Calculations on HfS2Se4TiZr in Cm, #8 with rVV10 yield a heat of formation of -1.3 eV per atom.
With HSE06, we obtain for KRhS2 in P-3m1, #164 (remark: without LO-TO splitting) a maximum zone-center phonon frequency (no LO-TO splitting) of 331 cm-1.
With rVV10, we obtain for Au4BaSr7 in P3m1, #156 (remark: doubtful: it includes the strain energy of another functional's geometry) a ΔH_mix relative to Ba2Au (P-3m1) and Sr2Au (P-3m1) of 0.754 meV/atom.
With PET-OMat-S (machine-learned potential), we obtain for MoO4Zn in I41/a, #88 (at 4 GPa) a lowest Γ-point phonon frequency excluding acoustic modes (imaginary reported as negative) of -83.73 cm-1.
Calculations on AgLi3O6Si2 in P21, #4 with PBEsol yield a volume of 11 Å³/atom.
Calculations on AsCuNa2S4 in I-42m, #121 with r2SCAN yield a harmonic average of the effective mass of holes over crystal directions of 2.190 m_0.
Calculations on BrCl2Cs in R-3m, #166 with vdW-DF2 yield a ΘD (elastic) of 143.5 K.
Calculations on Cu4Pt in C2/m, #12 with SevenNet-l3i5 (machine-learned potential) yield a bulk modulus K of 167 GPa.
Calculations on Al5Mo3 in Cmmm, #65 with PBEsol (remark: without LO-TO splitting) yield a maximum zone-center phonon frequency (no LO-TO splitting) of 398 cm-1.
Calculations on Br2Cl4Cs2Se in I4/mmm, #139 ((001) in-plane biaxial strain of +1.5%) with HSE06 yield a calculated lowest direct bandgap of 3.203 eV.
With PBEsol, we obtain for AlCu2GaS4 in I-4, #82 a volume of 18 Å³/atom.
With HSEsol, we obtain for Cu2ScY in P4/mmm, #123 a volume of 19 Å³/atom.
With HSE06, we obtain for Ge2MgPdSr in I-4m2, #119 a mean density of states in a window of roughly ±0.2 eV centred on EF of 0.272 states/eV per atom, a modulus of rigidity (Hill average) of 44.97 GPa, a Young's modulus (Voigt–Reuss–Hill average) of 111.2 GPa, an elastic stiffness coefficient c11 of 121.4 GPa, an elastic stiffness coefficient c12 of 33.10 GPa and an elastic stiffness coefficient c13 of 46.53 GPa.
With optB88-vdW, we obtain for AgAl2Zr in P4/mmm, #123 a mean density of states in a window of roughly ±0.2 eV centred on EF of 0.392 states/eV per atom and an average band velocity magnitude at EF of 5.650 10⁵ m/s.
With HSE06, we obtain for Al2Ga2P7Sb3 in Imm2, #44 a calculated band-gap energy of 0.0 eV.
With LAK, we obtain for TaW3 in Immm, #71 (remark: doubtful: it includes the strain energy of another functional's geometry) a heat of formation of -0.1 eV per atom.